| Crystal | System | Theory | Remark | Result |
|---|---|---|---|---|
| Ru(0001) slab with adsorbed cyclo[C(C(CH2)(CH3))CHCHC(CH3)CHCH] | - | r²SCAN+rVV10//rev-vdW-DF2 | the same calculation in rev-vdW-DF2 missed its lab check | binding energy to the surface (negative if bound) -4.58 eV; formation energy ΔEf with respect to gaseous CH4 and H2 6.75 eV |
| HfCl4 adsorbed on bare monoclinic ZrO2(-111) | coverage 0.75 per nm², intact | ωB97M-V//r²SCAN+rVV10 | not checked against measurements; partly dissociated, with a bond stretched by over 18% | ΔE_ads (negative means binding) -3.70 eV |
| CoCp(CO)2 adsorbed on fluorinated monoclinic HfO2(001), with 7.6 bridging F per nm² | associative (non-dissociative) adsorption at 0.95 nm⁻² | ωB97M-V//r²SCAN+rVV10 | not checked against measurements; one of several forms of this termination; the surface is metastable, as it has a lower form | ΔE_ads (negative means binding) -1.01 eV |
| AlHMe2 adsorbed on bare Ge(100), with buckled dimers (p(2×2)) | associative (non-dissociative) adsorption at 0.78 nm⁻² | RPBE-D3//r²SCAN+rVV10 | the same calculation in r2SCAN+rVV10 missed its lab check; counts from the monomer, though the vapour can be largely dimers; at best metastable, as a reacted form is lower in r2SCAN+rVV10 | ΔE_ads (negative means binding) -0.67 eV |
| Al(NEt2)3 adsorbed on hydroxylated α-Al2O3(0001), with 15.3 bridging OH per nm² | associative (non-dissociative) adsorption at 0.73 nm⁻² | r²SCAN+rVV10 | not checked against measurements; counts from the monomer, though the vapour can be largely dimers; a bond of the surface opens | ΔE_ads (negative means binding) -1.75 eV |
| IrF5 adsorbed on Al/Ir-terminated IrAl(110) | - | RPBE//rev-vdW-DF2 | the same calculation in rev-vdW-DF2 missed its lab check; some starts fell apart, so it may be short-lived | binding energy to the surface (negative if bound) -4.63 eV; energy of formation from Ir(s), HF(g) and H2(g) 1.48 eV |
| Al(NMe2)3 adsorbed on bare Ir(111) | associative (non-dissociative) adsorption at 0.98 nm⁻² | vdW-DF2 | the same calculation in r2SCAN+rVV10 missed its lab check; counts from the monomer, though the vapour can be largely dimers | ΔE_ads (negative means binding) -2.16 eV |
| SiH3(NiPr2) adsorbed on the (0001) face of β-Si3N4 carrying 6.0 × 10¹⁴ cm⁻² NH2 and 6.0 × 10¹⁴ cm⁻² NH | associative (non-dissociative) adsorption at 0.67 nm⁻² | RPBE-D3//r²SCAN+rVV10 | not checked against measurements | ΔE_ads (negative means binding) -0.55 eV |